DFT results

[r²SCAN] Cu4Li2GeSi (space group P4/mmm, #123): spectral width of the transparent region above the lowest plasmon frequency = 0.00 eV, hyperbolic bandwidth = 0.00 eV, chroma C* = 44, color coordinate L* = 57, a* (redness/greenness) = 39, b* (yellowness/blueness) = -20
[r2SCAN+rVV10] Cs2Te2S (space group Cc): maximum acousto-optic figure of merit M_2 for longitudinal waves = 3274.83 10⁻¹⁵ s³/kg, largest Brillouin scattering figure of merit n⁷p²/ρv = 16091.7 10⁻⁹ m² s/kg, mean refractive index change per unit pressure = 167.99 10⁻³ per GPa, maximum stress-optic coefficient = 271.8 per TPa
[r²SCAN] Re3ON (space group R-3m, #166): shear modulus μ = 78 GPa, modulus of elasticity in tension = 196 GPa
[r²SCAN] Co2WHfSi2 (space group P-4m2, #115): shear modulus μ = 116 GPa, modulus of elasticity in tension = 292 GPa